Simulation summary

Heusler AlZrPd2, compare: structure by PBEsol against the same structure relaxed again -> energy in PBEsol above the lower structure in its try's report 26 meV per atom
hexagonal ZnPdPr [P-62m, no. 189], compare: structure by PBEsol against the same structure relaxed again -> energy in PBEsol above the lower structure in its try's report 15 meV per atom
wadsleyite (magnesium orthosilicate), compare: structure by PBEsol against the same structure relaxed again -> energy in PBEsol above the lower structure in its try's report 38 meV per atom
HfZrN2 [R-3m], compare: structure by PBEsol against the same structure relaxed again -> energy in PBEsol above the lower structure in its try's report 28 meV per atom